Calculations on LuAgCdSe3 (Imm2) with r2SCAN+rVV10 yield an E_f of -1.09 eV per atom.
Calculations on Pb3TeI3Cl (P-3m1) with vdW-DF3-opt2 yield a density of 6.39 g/cc and an E_compound − E_competing phases of 25 meV per atom.
With r2SCAN+rVV10, we obtain for NaNbTe2 (P63/mmc) a density of 6.15 g/cc, an E_compound − E_competing phases of -1 meV per atom and a cohesive energy per atom of 3.99 eV per atom.
With r²SCAN, we obtain for GeBrCl4 (P-3) an electron effective mass m* of 0.75 mₑ.
With r2SCAN+rVV10, we obtain for BiCl (C2/m) a net magnetization of 0.00 μB/atom.
Calculations on CuGaF6 (R-3) with r²SCAN yield a density of 4.62 g/cc, an E_compound − E_competing phases of 21 meV per atom and a cohesive energy per atom of 3.76 eV per atom.
With r²SCAN, we obtain for PuIr2B2C (I4/mmm) (remark: the magnetic order is undecided) a max. atomic moment of 4.45 Bohr magnetons, a magnetisation μ_0M of 0.72 T, an absolute DOS spin polarization at E_F of 60 % and a magnetic energy difference ΔE = E_other − E_FM (lowest-energy other order) of 3 meV per magnetic atom.
Calculations on scheelite-type LuVO4 with r²SCAN yield an E_f of -3.23 eV per atom.
Calculations on AgGaSiSe4 (P2221) with r²SCAN yield a net magnetization of 0.00 μB/atom.
Calculations on ZnInGaSe4 (I-4) with r2SCAN+rVV10 yield a cell volume per atom of 25.2 Å³/atom.
With G0W0@r2SCAN (with r2SCAN's spin-orbit coupling added), we obtain for LiBaH3 (Pm-3m) a calculated G0W0+SOC direct band gap of 4.64 eV and a calculated G0W0+SOC direct–fundamental gap difference of 0.36 eV.
With anisotropic Eliashberg theory in PBEsol, we obtain for HfBi2 (I4/mcm) a T_c obtained by solving the anisotropic Eliashberg equations of 0.0 K.